TaBr₅ + SiCl₄ → TaBr₄Cl + SiBrCl₃ ligand-exchange transition state in the gas phase, reaction path with spin multiplicity 1; ωB97X-D3(BJ); breaking Ta–Br bond length: 2.65 Å; Mayer bond index of the breaking Ta···Br bond: 0.62; breaking Si–Cl bond length: 2.30 Å; Mayer bond index of the breaking Si···Cl bond: 0.71; forming Ta–Cl bond length: 2.54 Å; Mayer bond order of the incipient Ta···Cl bond: 0.58
metathesis reaction TaBr₅ + SiH₂Cl₂ → TaBr₄Cl + SiH₂BrCl in the gas phase; ωB97X-D3(BJ); first reactant's reacting Ta–Br bond length: 2.46 Å; Ta–Br Mayer bond order in the first reactant (reacting bond): 1.15; Hirshfeld charge of Ta in the first reactant: 0.48 e; R_Si–Cl (reacting bond in reactant 2): 2.04 Å; Mayer's bond order for the reacting silicon-chlorine bond in the second-listed reactant: 1.18; Hirshfeld charge at the Si center of the second reactant: 0.35 e
TaBr₅ + AlH₃ → TaHBr₄ + AlH₂Br ligand-exchange transition state in the gas phase, 2-step reaction in the singlet state, step 2; ωB97X-D3(BJ); r(Ta–Br) of the scissile bond: 2.72 Å; bond order (Mayer) of the Ta–Br bond broken on going from reactants to products: 0.55; r(Al–H) of the scissile bond: 1.88 Å; bond order (Mayer) of the Al–H bond broken on going from reactants to products: 0.24; r(Ta–H) for the bond made in the reaction: 1.79 Å; MBO(Ta–H) for the bond formed during the reaction: 0.67
TaBr₅ + CH₃OH → Ta(CH₃O)Br₄ + HBr (gas-phase protonolysis); ωB97X-D3(BJ); first reactant's reacting Ta–Br bond length: 2.46 Å; Ta–Br Mayer bond order in the first reactant (reacting bond): 1.15; Hirshfeld charge of Ta in the first reactant: 0.48 e; R_H–O (reacting bond in reactant 2): 0.96 Å; Mayer's bond order for the reacting hydrogen-oxygen bond in the second-listed reactant: 0.98
reaction TaBr₅(g) + Si₂H₆(g) → Ta(SiH₃)Br₄(g) + SiH₃Br(g); ωB97X-D3(BJ); first reactant's reacting Ta–Br bond length: 2.46 Å; Ta–Br Mayer bond order in the first reactant (reacting bond): 1.15; Hirshfeld charge of Ta in the first reactant: 0.48 e; second-reactant Si-Si bond length for the bond that reacts: 2.33 Å; Mayer bond order for the Si-Si bond of the second reactant that undergoes reaction: 0.95; second reactant's Hirshfeld charge on the reaction-site silicon atom: 0.2 e
TaBr₅···SiH₃N(CH₃)₂ reactant complex on the gas-phase ligand-exchange pathway to Ta(N(CH₃)₂)Br₄ + SiH₃Br, singlet state; ωB97X-D3(BJ); r(Ta–Br) of the scissile bond: 2.49 Å; bond order (Mayer) of the Ta–Br bond broken on going from reactants to products: 1.08; r(Si–N) of the scissile bond: 1.81 Å; bond order (Mayer) of the Si–N bond broken on going from reactants to products: 0.86; r(Ta–N) for the bond made in the reaction: 2.43 Å; MBO(Ta–N) for the bond formed during the reaction: 0.37